{"compound": "Cs2TlSb", "space_group": "Imm2", "system": "(100) surface plane, thickness t = 9.2 Å", "method": "DFT-r2SCAN", "electron affinity (EA) [eV]": 0.96}
{"compound": "BaV2O6", "space_group": "C2/m", "system": "(010) surface, 7.5 Å film", "method": "DFT-HSE06", "electron affinity (EA) [eV]": 3.24}
{"compound": "Cd2HgTe3", "space_group": "Cmc21", "system": "(110) surface, 13.8 Å film", "method": "rev-vdW-DF2", "electron affinity (EA) [eV]": 4.28}
{"compound": "CsI4", "space_group": "P2_1/c", "system": "(001) surface plane, thickness t = 20.4 Å", "method": "DFT-HSE06", "electron affinity (EA) [eV]": 3.36}
{"compound": "Zn2SnSiAs4", "space_group": "I-42m", "system": "(100) surface, 14.2 Å film", "method": "optB88-vdW", "electron affinity (EA) [eV]": 4.87}
{"compound": "Al3B2P4As", "space_group": "Cm", "system": "(010) surface plane, thickness t = 5.3 Å", "method": "HISS+SOC", "electron affinity (EA) [eV]": 5.13}
{"compound": "Cd2OS", "space_group": "Cm", "system": "(010) surface plane, thickness t = 9.7 Å", "method": "r2SCAN+D3(BJ)", "electron affinity (EA) [eV]": 4.63}
{"compound": "BaS3", "space_group": "Aea2", "system": "(100) surface plane, thickness t = 3.4 Å", "method": "r2SCAN+SOC", "electron affinity (EA) [eV]": 2.89}
{"compound": "Cu2HgSiS2Se2", "space_group": "Fmm2", "system": "(110) surface, 11.1 Å film", "method": "DFT-r2SCAN", "electron affinity (EA) [eV]": 5.37}
{"compound": "Mg2CdZnSe4", "space_group": "Cm", "system": "(010) surface, 6.3 Å film", "method": "DFT-HSE06", "electron affinity (EA) [eV]": 3.30}
{"compound": "Ba2AuP", "space_group": "R-3m", "system": "(11-20) surface plane, thickness t = 13.9 Å", "method": "HSEsol+SOC", "electron affinity (EA) [eV]": 2.59}
{"compound": "Ca4BiTe2I", "space_group": "I4/mmm", "system": "(100) surface plane, thickness t = 6.3 Å", "method": "DFT (LDA)", "electron affinity (EA) [eV]": 3.21}